formula & space group & system & theory & result \\
\hline
YCuPb & - & (10-10) film, about 8 Å thick & HSE & density of states within about 0.2 eV of the Fermi energy 0.431 states/eV per atom \\
SrTe & P6₃/mmc & (101̄0) facet, film thickness 15.9 Å & HSE & average nearest-neighbour interatomic distance 3.303 Å; film thickness t from the outermost nuclear positions 14.42 Å; min. internuclear distance 3.241 Å \\
SrYAuSe₃ & - & (010)-oriented film, approximately 8 Å thick, indexed in the unit cell of the ordered structure & r²SCAN & IP 5.76 eV \\
ScPd₃Au₃ & R3̄ & - & PET-MAD-S 1.6 (machine-learned potential) & Voigt–Reuss–Hill shear modulus 37.21 GPa; Young's modulus (Voigt–Reuss–Hill average) 101.8 GPa; elastic stiffness coefficient c11 191.7 GPa; elastic stiffness coefficient c12 106.1 GPa; elastic stiffness coefficient c13 90.65 GPa; elastic stiffness coefficient c33 193.2 GPa \\
CaMg₂Cu₄ & I4/mcm & (101) facet, film thickness 11.1 Å & GGA-PBEsol & E_surf 1.11 J m-2 \\
In₂TaNbN₄ & P6̄m2 & neutral carbon interstitial defect (Cᵢ), relative to the pure elements, supercell of 32 atoms & GGA-PBEsol & E_f 3.73 eV \\
In₂AlAs₃ & C2 & (100) facet, film thickness 12.6 Å & r²SCAN & E_surf 0.69 J m-2 \\
TaNb₆C₂N₅ & P6̄m2 & - & HSE & bulk modulus B0 334 GPa \\
LaPd₄In₂ & I4/mmm & (101) facet, film thickness 8.7 Å & HSE & calculated energy gap 0.00 eV \\
ZrNiBi & Pmma & - & rev-vdW-DF2 & calculated energy gap 0.00 eV \\
Mg₂Al₃GaGe₂N₈ & Cm & - & HSE & 50th-percentile optical transition energy 9.342 eV \\
Ti₄MoWSe₂Te₁₀ & Cm & - & r2SCAN+rVV10 & density of states within about 0.4 eV of the Fermi energy 0.695 states/eV per atom; formation energy referenced to the Cm phases of Ti₂MoSeTe₅ and Ti₂WSeTe₅ -0.198 meV atom⁻¹ \\